Calculated properties

formula, symmetry, system, theory, result
cubic Y3GeC, "Pm-3m, #221", -, "r²SCAN, for the best-conducting or the mean polarisation", photon energy at which transitions between bands give an ε2 of 1 for the best-conducting or the mean polarisation 0.52 eV
orthorhombic Lu2PtCO2, "Immm, #71", -, "r²SCAN+rVV10, for the best-conducting or the mean polarisation", photon energy at which transitions between bands give an ε2 of 1 for the best-conducting or the mean polarisation 2.52 eV; energy of the lowest plasmon for the best-conducting or the mean polarisation 3.33 eV
monoclinic WOCl2, "C2/m, #12", -, "r²SCAN+rVV10, for the best-conducting or the mean polarisation", photon energy at which transitions between bands give an ε2 of 1 for the best-conducting or the mean polarisation 3.76 eV; energy of the lowest plasmon for the best-conducting or the mean polarisation 2.72 eV
orthorhombic ZrBrCl2, "Cmcm, #63", -, "r²SCAN, for the best-conducting or the mean polarisation", photon energy at which transitions between bands give an ε2 of 1 for the best-conducting or the mean polarisation 0.40 eV; energy of the lowest plasmon for the best-conducting or the mean polarisation 2.18 eV
rhombohedral ZnB2N2, "R-3m, #166", -, "r²SCAN+rVV10, for the best-conducting or the mean polarisation", photon energy at which transitions between bands give an ε2 of 1 for the best-conducting or the mean polarisation 2.32 eV; energy of the lowest plasmon for the best-conducting or the mean polarisation 1.71 eV
hexagonal SrAs, "P-62m, #189", "wavelength: 633, thickness: 10", "PBEsol, for the best-conducting or the mean polarisation", photon energy at which transitions between bands give an ε2 of 1 for the best-conducting or the mean polarisation 1.38 eV
orthorhombic Sr2AgO3, "Immm, #71", -, "r²SCAN+rVV10, for the best-conducting or the mean polarisation", photon energy at which transitions between bands give an ε2 of 1 for the best-conducting or the mean polarisation 2.97 eV; energy of the lowest plasmon for the best-conducting or the mean polarisation 2.20 eV
tetragonal OsIrBeB2, "P4/nmm, #129", "wavelength: 633, thickness: 10", "r²SCAN, for the best-conducting or the mean polarisation", photon energy at which transitions between bands give an ε2 of 1 for the best-conducting or the mean polarisation 0.45 eV
trigonal Y2SbO2, "P-3m1, #164", -, "r²SCAN+rVV10, for the best-conducting or the mean polarisation", photon energy at which transitions between bands give an ε2 of 1 for the best-conducting or the mean polarisation 0.91 eV; energy of the lowest plasmon for the best-conducting or the mean polarisation 2.57 eV
Ca3Cu2O4Br2, I4/mmm, -, "r²SCAN, for the best-conducting or the mean polarisation", photon energy at which transitions between bands give an ε2 of 1 for the best-conducting or the mean polarisation 1.49 eV; energy of the lowest plasmon for the best-conducting or the mean polarisation 1.58 eV
rhombohedral SrCaN, "R3m, #160", -, "r²SCAN, for the best-conducting or the mean polarisation", photon energy at which transitions between bands give an ε2 of 1 for the best-conducting or the mean polarisation 1.69 eV; energy of the lowest plasmon for the best-conducting or the mean polarisation 1.33 eV
tetragonal Ca2BrF2, "I4/mmm, #139", -, "r²SCAN, for the best-conducting or the mean polarisation", photon energy at which transitions between bands give an ε2 of 1 for the best-conducting or the mean polarisation 0.41 eV